r²SCAN gives Cd at an interstitial site (Cd_i) in hexagonal YCo(CN)6 (P63/mmc) a binding energy of a single interstitial Cd atom of -0.86 eV, a change in cell volume induced by one extra cadmium atom of -0.5 Å3 and a ΔM_tot of the cell on adding one Cd atom of 0.00 μB.
r2SCAN+rVV10 predicts that interstitial Cd in Cd5TeSe4 (P3m1) (remark: may include the filling of a band) has a binding energy of a single interstitial Cd atom of -1.68 eV.
r²SCAN gives Cd at an interstitial site (Cd_i) in beta-Gd2Mo3O12 (P-421m) a binding energy of a single interstitial Cd atom of -1.00 eV, a change in cell volume induced by one extra cadmium atom of -3.7 Å3 and a ΔM_tot of the cell on adding one Cd atom of 0.00 μB.